Calculated properties

## ordered In0.25Ga0.25Al0.5N [P-42m], under biaxial strain of +0.5% in the (001) plane
PBE0 results
calculated minimum direct energy gap: 3.820 eV

## Na5CoSO2 [P4/mmm], (001) in-plane biaxial strain of -1.5%, no out-of-plane cell relaxation
revTPSS results
max. atomic spin moment ms: 1.763 μB

## Cr3Pt [P63/mmc]
DFT-PBEsol results
density of electronic states g(E) within roughly 0.2 eV on either side of the Fermi level: 1.182 states/eV per atom
energy difference ΔE with respect to the Pm-3n phase: 14.85 meV/atom

## MgCo2O3 [P3m1]
CHGNet 0.3.0 (machine-learned potential) results
remark: not the ground state; without LO-TO splitting
highest optical phonon frequency at Γ: 400 cm⁻¹

## BaTi2HfO6 [P4/mmm], pressure: 8 GPa
DFT-PBEsol results
density of electronic states g(E) within roughly 0.2 eV on either side of the Fermi level: 0.438 states/eV per atom

## WSe2, sheet
DFT-r2SCAN results
remark: without LO-TO splitting
highest optical phonon frequency at Γ: 308 cm⁻¹

## IrPtCu [P3m1]
DFT-PBE results
remark: doubtful: it includes the strain energy of another functional's geometry
heat of formation: 0.06 eV per atom

## Ca2BeF6 [Immm]
SevenNet-0 (machine-learned potential) results
remark: without LO-TO splitting
highest optical phonon frequency at Γ: 474 cm⁻¹

## Ge4N4OS [Cm], under biaxial strain of -2% in the (001) plane
HSE06@PBE results
calculated minimum direct energy gap: 4.329 eV

## Ba2ScBiO6 [P4/mmm]
DFT-PBE results
heat of formation: -2.36 eV per atom

## Ti3Co3Ge2Si [P-6]
PET-OMat-S (machine-learned potential) results
lowest optical-branch frequency at the BZ center (negative for an imaginary mode): 45.41 cm⁻¹

## epsilon-Fe2N-type W2C, under biaxial strain of -1.2% in the (10-10) plane
PET-OMat-S (machine-learned potential) results
average volume per atom: 12.5 Å^3/atom